| formula | space group | theory | result |
|---|---|---|---|
| Cs2VF6 | Cmcm, no. 63 | r2SCAN+U | square root of the per-axis mean-square displacement (MSD) of Cs at 0 K 0.048 Å; square root of the per-axis mean-square displacement (MSD) of V at 0 K 0.045 Å; square root of the per-axis mean-square displacement (MSD) of F at 0 K 0.075 Å |
| Rb2AgBr3 | Pnma | r2SCAN+rVV10 | square root of the per-axis mean-square displacement (MSD) of Rb at 0 K 0.056 Å; square root of the per-axis mean-square displacement (MSD) of Ag at 0 K 0.056 Å; square root of the per-axis mean-square displacement (MSD) of Br at 0 K 0.056 Å |
| CsCl-type CsI | Pm-3m | r2SCAN+rVV10 | square root of the per-axis mean-square displacement (MSD) of Cs at 0 K 0.052 Å; square root of the per-axis mean-square displacement (MSD) of I at 0 K 0.051 Å |
| Mn3InC | Pm-3m | r2SCAN meta-GGA | square root of the per-axis mean-square displacement (MSD) of Mn at 0 K 0.043 Å; square root of the per-axis mean-square displacement (MSD) of In at 0 K 0.036 Å; square root of the per-axis mean-square displacement (MSD) of C at 0 K 0.054 Å |
| Rb2NaAl3F12 | P21/m, no. 11 | r2SCAN meta-GGA | square root of the per-axis mean-square displacement (MSD) of Rb at 0 K 0.055 Å; square root of the per-axis mean-square displacement (MSD) of Na at 0 K 0.064 Å; square root of the per-axis mean-square displacement (MSD) of Al at 0 K 0.045 Å; square root of the per-axis mean-square displacement (MSD) of F at 0 K 0.064 Å |
| BaS2 | C2/c, no. 15 | r2SCAN+rVV10 | square root of the per-axis mean-square displacement (MSD) of Ba at 0 K 0.042 Å; square root of the per-axis mean-square displacement (MSD) of S at 0 K 0.059 Å |
| Zn2Fe3RhO8 | R-3m | r2SCAN+U | square root of the per-axis mean-square displacement (MSD) of Zn at 0 K 0.041 Å; square root of the per-axis mean-square displacement (MSD) of Fe at 0 K 0.040 Å; square root of the per-axis mean-square displacement (MSD) of Rh at 0 K 0.030 Å; square root of the per-axis mean-square displacement (MSD) of O at 0 K 0.052 Å |
| RhSb3S8 | R-3m, no. 166 | r2SCAN+rVV10 | square root of the per-axis mean-square displacement (MSD) of Rh at 0 K 0.035 Å; square root of the per-axis mean-square displacement (MSD) of Sb at 0 K 0.039 Å; square root of the per-axis mean-square displacement (MSD) of S at 0 K 0.054 Å |
| Cu2GeS3 | Cmc21 | r2SCAN meta-GGA | square root of the per-axis mean-square displacement (MSD) of Cu at 0 K 0.052 Å; square root of the per-axis mean-square displacement (MSD) of Ge at 0 K 0.041 Å; square root of the per-axis mean-square displacement (MSD) of S at 0 K 0.050 Å |
| Rb2Ni(H2P2O7)2·2H2O | P-1, no. 2 | r2SCAN+U | square root of the per-axis mean-square displacement (MSD) of Rb at 0 K 0.056 Å; square root of the per-axis mean-square displacement (MSD) of Ni at 0 K 0.045 Å; square root of the per-axis mean-square displacement (MSD) of H at 0 K 0.131 Å; square root of the per-axis mean-square displacement (MSD) of P at 0 K 0.046 Å; square root of the per-axis mean-square displacement (MSD) of O at 0 K 0.067 Å |
| Li2AgSbS4 | I-4, no. 82 | r2SCAN meta-GGA | square root of the per-axis mean-square displacement (MSD) of Li at 0 K 0.097 Å; square root of the per-axis mean-square displacement (MSD) of Ag at 0 K 0.056 Å; square root of the per-axis mean-square displacement (MSD) of Sb at 0 K 0.040 Å; square root of the per-axis mean-square displacement (MSD) of S at 0 K 0.058 Å |
| Ca3Al3NbSi2O14 | P321 | r2SCAN meta-GGA | square root of the per-axis mean-square displacement (MSD) of Ca at 0 K 0.052 Å; square root of the per-axis mean-square displacement (MSD) of Al at 0 K 0.045 Å; square root of the per-axis mean-square displacement (MSD) of Nb at 0 K 0.033 Å; square root of the per-axis mean-square displacement (MSD) of Si at 0 K 0.042 Å; square root of the per-axis mean-square displacement (MSD) of O at 0 K 0.058 Å |
| CuSbO3F | P-1, no. 2 | r2SCAN meta-GGA | square root of the per-axis mean-square displacement (MSD) of Cu at 0 K 0.042 Å; square root of the per-axis mean-square displacement (MSD) of Sb at 0 K 0.031 Å; square root of the per-axis mean-square displacement (MSD) of O at 0 K 0.057 Å; square root of the per-axis mean-square displacement (MSD) of F at 0 K 0.061 Å |
| bridgmanite (MgSiO3) | Pnma, no. 62 | r2SCAN meta-GGA | square root of the per-axis mean-square displacement (MSD) of Mg at 0 K 0.050 Å; square root of the per-axis mean-square displacement (MSD) of Si at 0 K 0.038 Å; square root of the per-axis mean-square displacement (MSD) of O at 0 K 0.048 Å |
| Ca3ZnCoO6 | C2/c | r2SCAN+U | square root of the per-axis mean-square displacement (MSD) of Ca at 0 K 0.046 Å; square root of the per-axis mean-square displacement (MSD) of Zn at 0 K 0.043 Å; square root of the per-axis mean-square displacement (MSD) of Co at 0 K 0.033 Å; square root of the per-axis mean-square displacement (MSD) of O at 0 K 0.056 Å |
| BaCaMgSb2 | Cmc21, no. 36 | r2SCAN+rVV10 | square root of the per-axis mean-square displacement (MSD) of Ba at 0 K 0.043 Å; square root of the per-axis mean-square displacement (MSD) of Ca at 0 K 0.054 Å; square root of the per-axis mean-square displacement (MSD) of Mg at 0 K 0.061 Å; square root of the per-axis mean-square displacement (MSD) of Sb at 0 K 0.040 Å |
| MgNiCoF6 | P-31c, no. 163 | r2SCAN+U | square root of the per-axis mean-square displacement (MSD) of Mg at 0 K 0.050 Å; square root of the per-axis mean-square displacement (MSD) of Ni at 0 K 0.040 Å; square root of the per-axis mean-square displacement (MSD) of Co at 0 K 0.042 Å; square root of the per-axis mean-square displacement (MSD) of F at 0 K 0.059 Å |
| D022 TaAl3 | I4/mmm, no. 139 | r2SCAN meta-GGA | square root of the per-axis mean-square displacement (MSD) of Ta at 0 K 0.026 Å; square root of the per-axis mean-square displacement (MSD) of Al at 0 K 0.049 Å |
| Ba4O3F2 | C2/m, no. 12 | r2SCAN meta-GGA | square root of the per-axis mean-square displacement (MSD) of Ba at 0 K 0.040 Å; square root of the per-axis mean-square displacement (MSD) of O at 0 K 0.070 Å; square root of the per-axis mean-square displacement (MSD) of F at 0 K 0.070 Å |
| NaYP2O7 | P21, no. 4 | r2SCAN meta-GGA | square root of the per-axis mean-square displacement (MSD) of Na at 0 K 0.071 Å; square root of the per-axis mean-square displacement (MSD) of Y at 0 K 0.039 Å; square root of the per-axis mean-square displacement (MSD) of P at 0 K 0.043 Å; square root of the per-axis mean-square displacement (MSD) of O at 0 K 0.063 Å |
| Ag6ZnF8 | R-3, no. 148 | r2SCAN meta-GGA | square root of the per-axis mean-square displacement (MSD) of Ag at 0 K 0.049 Å; square root of the per-axis mean-square displacement (MSD) of Zn at 0 K 0.044 Å; square root of the per-axis mean-square displacement (MSD) of F at 0 K 0.072 Å |
| SiP2O7 | P21/c, no. 14 | r2SCAN meta-GGA | square root of the per-axis mean-square displacement (MSD) of Si at 0 K 0.040 Å; square root of the per-axis mean-square displacement (MSD) of P at 0 K 0.035 Å; square root of the per-axis mean-square displacement (MSD) of O at 0 K 0.052 Å |
| BaTa2O6 | C2/m, no. 12 | r2SCAN meta-GGA | square root of the per-axis mean-square displacement (MSD) of Ba at 0 K 0.041 Å; square root of the per-axis mean-square displacement (MSD) of Ta at 0 K 0.028 Å; square root of the per-axis mean-square displacement (MSD) of O at 0 K 0.058 Å |
| LiEuPS4 | I41/acd, no. 142 | r2SCAN meta-GGA | square root of the per-axis mean-square displacement (MSD) of Li at 0 K 0.098 Å; square root of the per-axis mean-square displacement (MSD) of Eu at 0 K 0.042 Å; square root of the per-axis mean-square displacement (MSD) of P at 0 K 0.048 Å; square root of the per-axis mean-square displacement (MSD) of S at 0 K 0.058 Å |